First-principles data

copper indium vanadium oxide CuInV2O6 in P4/mmm, #123 by GGA-PBE => density of states within about 0.2 eV of the Fermi level 0.364 states/eV per atom, spin polarisation near the Fermi level 1.47 %
Be in P6_3/mmc, #194 by r2SCAN+rVV10 => density of states within about 0.2 eV of the Fermi level 0.055 states/eV per atom
ordered Hf0.5Zr0.5 in P-6m2, #187 by GGA-PBE => density of states within about 0.2 eV of the Fermi level 0.911 states/eV per atom, mean Fermi velocity 3.301 10⁵ m/s
TaV2CN2 in P3m1, #156, keeping the TaNb2CN2 lattice by LDA => density of states within about 0.2 eV of the Fermi level 0.656 states/eV per atom, largest spin moment on one atom 0.001 μB
ordered RuCl0.5Br2.5 in Amm2, #38 by r²SCAN => density of states within about 0.2 eV of the Fermi level 0.703 states/eV per atom
AgSbPCl in Pm, at 1.5 GPa by MS2 => density of states within about 0.2 eV of the Fermi level 0.175 states/eV per atom
PbSi3CGe3 in R3m, #160 by GGA-PBEsol => density of states within about 0.2 eV of the Fermi level 0.272 states/eV per atom
hcp Au by LDA => density of states within about 0.2 eV of the Fermi level 0.297 states/eV per atom, mean Fermi velocity 12.93 10⁵ m/s